Simulation summary

Within rev-vdW-DF2//r2SCAN+rVV10, CF₃ adsorbed on the α-quartz SiO₂ (0001) surface (9.7 geminal silanols nm⁻²) (non-dissociative adsorption, θ = 0.70 nm⁻²) (remark: the same calculation in r2SCAN+rVV10 missed its lab check) is found to have an adsorption energy, negative when adsorption is favourable of -0.15 eV.
Within RPA+rSE@PBEsol//r2SCAN+rVV10, EtSH adsorbed on fluorinated monoclinic HfO2(001), with 7.6 bridging F per nm² (non-dissociative adsorption, θ = 0.95 nm⁻²) (remark: not checked against measurements; one of several forms of this termination; the surface is metastable, as it has a lower form) is found to have an adsorption energy, negative when adsorption is favourable of -1.19 eV.
Within CCSD(T)-corrected RPA+rSE//r2SCAN+rVV10, SiMe3(NMe2) adsorbed on Si(111), with one H on each top Si atom (non-dissociative adsorption, θ = 0.87 nm⁻²) (remark: not checked against measurements) is found to have an adsorption energy, negative when adsorption is favourable of -0.36 eV.
Within rev-vdW-DF2//r2SCAN+rVV10, RuCp2 adsorbed on bare α-Al2O3(0001) (non-dissociative adsorption, θ = 0.73 nm⁻²) (remark: not checked against measurements) is found to have an adsorption energy, negative when adsorption is favourable of -1.19 eV.
Within r2SCAN+rVV10//rev-vdW-DF2, Br adatom on Mo(110) already carrying 14.3 Si atoms/nm² (surface cell area 1.12 nm²) (remark: the same calculation in rev-vdW-DF2 missed its lab check on clean surfaces) is found to have a surface binding energy of the adsorbate, Eb (negative if bound) of -2.95 eV and a ΔE_ads relative to the clean surface (positive = weaker adsorption) of 1.29 eV.